{"formula": "hydroxylated wz-ZnO(0001) with 5.6 bridging OH per nm²", "case": "reaction O-H* + Ti(OiPr)4 → O-Ti(OiPr)3* + iPrOH (first ligand exchange), 1.08 nm² cell", "xc": "RPBE//r²SCAN+rVV10", "remark": "r2SCAN+rVV10 missed its lab check on barriers; crowded by its periodic images; the polar slab has an unscreened field", "Ea from the adsorbed state [eV]": 0.15, "relative energy of the transition state (zero = separated reactants) [eV]": 0.97, "reverse barrier height with respect to the products in their adsorbed state [eV]": 0.27}
{"formula": "β-Si3N4(0001) with 6.0 NH2 and 6.0 NH per nm²", "case": "etch step (*N)2(*NH)SiH + H2O(g) → (*N)2SiH(OH)···*NH2 (H2O adding across the Si-N back bond (to *NH)), 1.50 nm² cell", "xc": "HSE06-D3(BJ)//r²SCAN+rVV10 with a CCSD(T) cluster correction", "remark": "r2SCAN+rVV10 missed its lab check on barriers", "Ea (from the adsorbed state) [eV]": 1.93}